{"formula": "isolated slab with 6 metal-atom layers built from bulk non-polar Pbcn Hf₀.₅Zr₀.₅O₂ in the (010) orientation", "case": "indexing cell: 4.9 × 5.7 × 5.2 Å, cation order: alternating Hf/Zr planes, H₂O coverage: 1 per 26 Å² cell on each face", "xc": "one-shot HSE06 on r2SCAN+rVV10 orbitals and geometries", "remark": "the same calculation in r2SCAN+rVV10 missed its lab check; the bare film is only metastable; it may have no barrier to the lower form; only metastable", "adsorption energy per H₂O relative to the bare film (negative if favorable) [eV]": -1.161}
{"formula": "a free-standing (101) film of 8 cation layers cut from polar orthorhombic (Pca21) HfO2", "case": "polar axis c, with 2 H2O taken up on each face and 1 × (H⁺ taken off on the positive face and H⁺ added on the negative face) per 36 Å² cell", "xc": "r2SCAN+rVV10", "remark": "not checked against measurements; the bare film is only metastable", "H₂O uptake energy per cell with respect to the clean slab (negative values favor uptake) [eV]": -9.105}
{"formula": "slab model of the antipolar orthorhombic Pbca ZrO₂ (100) surface (free-standing, 6 cation layers)", "case": "2 adsorbed HCl per face per 27 Å² surface unit cell, indices based on a 10.1 × 5.3 × 5.1 Å unit cell", "xc": "PBEsol on r2SCAN+rVV10 geometries", "remark": "not checked against measurements; the bare film is only metastable", "adsorption energy per HCl relative to the bare film (negative if favorable) [eV]": -1.680}